crystal, space group, method, ρλ along the worst axis [×10⁻¹⁶ Ω m²]
CaTi₂N₃, Immm, r2SCAN, 29.5
CoNiZn₂, I4/mmm, r2SCAN, 20.9
Co₃GeSi₂, P6/mmm, r2SCAN, 49.3
Ti2MoCu, P4/mmm, r2SCAN, 9.56
Sr₄Pd₂Ag₃, C2/m, r2SCAN, 50.7
ScPt₂ZnGa₂, P-3m1, r2SCAN, 11.4
Pt₃In₂Sb, Cmcm, r2SCAN, 17.4
La₃Ir₂CuIn₃, P-62m, r2SCAN, 28.9
BaCu₂Zn₅, Immm, r2SCAN, 15.7
Sr₂Cu₆ZnAl, C2/m, r2SCAN, 23.3
BaNi₂Sn₂, C2/m, r2SCAN, 22.1
SrRhGa, P4/nmm, r2SCAN, 89.3